DFT results

According to rigid-ion Morse (force field), orthorhombic Ge1 O8 Si1 Sn2 [Pmmm] (under biaxial strain of +1% in the (100) plane) has a volume per atom of 10.6 Å^3/atom.

According to PBEsol, ScLuSi2O7 [C2] has a volume per atom of 12.0 Å^3/atom.